cesium manganese fluoride CsMnF4 (No. 85), neutral missing fluorine atom (3-fold site), 24 atoms per supercell, pure elements as reference | GGA-PBEsol | formation energy E_f 3.63 eV
EuCuGa3 (I4mm), (100) surface, 8.4 Å film | GGA-PBEsol (remark: not the ground state) | specific surface energy 1.18 J m-2
intermetallic MoCr(1 1 0) slab (No. 221), 10.5 Å thin film | r2SCAN meta-GGA | average nearest-neighbor distance 2.533 Å | film thickness t from the outermost nuclear positions 8.443 Å | shortest interatomic contact 2.464 Å
PdNiP, (100) film, about 14 Å thick (on the ordered crystal's own axes), with Pt for the outermost Ni | HSE06 hybrid DFT | mean density of states in a window of roughly ±0.2 eV centred on E_F 0.296 states/eV per atom
zinc nitride ZnN6 (No. 5), neutral missing nitrogen atom (site 6 of 8), 42-atom host supercell, Zn-rich regime | SCAN+rVV10 (remark: doubtful: it includes the strain energy of another functional's geometry) | formation energy E_f 0.51 eV
TaPt2Pd (Pmmn) | PET-OMAD-S (machine-learned potential) | ΔE_f -0.71 eV per atom
TaTiVSnS8 (No. 10) | BEEF-vdW | total magnetic moment per atom 0.15 μB/atom
calcium platinum nitride CaPtN (No. 131), neutral missing calcium atom, simulation box of 24 atoms | OFR2 (remark: doubtful) | mean density of states in a window of roughly ±0.4 eV centred on E_F 0.322 states/eV per atom
Pb3S2Se(0 1 0) slab (No. 15), 6.3 Å thin film | optB86b-vdW | work function 4.48 eV
Zn6S2Te3Se (P1) | GGA-PBEsol | electron band mass 0.11 m_e
Ba2GeO2S2(0 1 0) slab (No. 11), 9.2 Å thin film | N12 (remark: doubtful: it includes the strain energy of another functional's geometry) | specific surface energy 0.39 J m-2
PbSnS3 (Pnma), (010) surface, 7.8 Å film | HSE06 hybrid DFT | IP 6.61 eV
Sb4SeTe5 (Imm2), (100) surface, 6.5 Å film | SCAN+rVV10 | work function 4.68 eV
intermetallic MnFe4(0 1 0) slab (No. 69), 7.8 Å thin film | GGA-PBEsol (remark: doubtful) | mean density of states in a window of roughly ±0.2 eV centred on E_F 1.105 states/eV per atom | spin polarisation of the electronic states near the Fermi level 3.55 % | max. atomic spin moment m_s 2.554 Bohr magnetons
Ag2In (P-6m2), Zn substituting for In (site 1 of 3), 1 in 16 | HSE06 hybrid DFT (remark: doubtful: it includes the strain energy of another functional's geometry) | substitution energy -0.09 eV
intermetallic Hf3TiBi4 (No. 59), free-standing 2D crystal, 1-layer slab | r²SCAN+D3(BJ) | ΔE_f -0.11 eV per atom